First-principles data

Fe<sub>3</sub>N<sub>8</sub> (iron nitride) (R-3m), spins up-up-down | PBEsol | mean nearest-neighbor separation 1.434 Å